sodium barium niobium oxide (NaBa3NbO6) [R-3c, no. 167], neutral niobium vacancy (V(Nb)), 44-atom cell by EV93 => net spin moment of the cell 5.002 μB, largest spin moment on one atom 0.585 μB
manganese zinc nitride (Mn4ZnN3) [P63/mmc, no. 194], cadmium-for-zinc substitution (Cd(Zn)), 25% Cd by HISS => net spin moment of the cell 65.16 μB, largest spin moment on one atom 4.026 μB